Simulation summary

r²SCAN, of the electrons alone run on FeSeS (P213) finished: real part of the refractive index = 4.064, double refraction = 0.000
PBEsol with the coupling to phonons run on Ca2TlGa (No. 225) finished: Sommerfeld coefficient = 6.73 mJ/(mol K²)